According to DFT-LDA, Ga5Al3Se5S3 (space group P3m1) (at 3 GPa) has a CBM effective mass of 0.45 m_e.